Calculated properties

Formula	System	Theory	Remark	Median site energy of the other sites relative to the most stable site [eV]
additional C atom in a-Ta4N5	average over structural realizations	r2SCAN on a learned potential's geometries	a learned potential made the glass; too high, as those sites weren't relaxed in DFT	3.68
additional O atom in a-Mo36Si18N46	average over structural realizations	r2SCAN on a learned potential's geometries	a learned potential made the glass; too high, as those sites weren't relaxed in DFT	2.93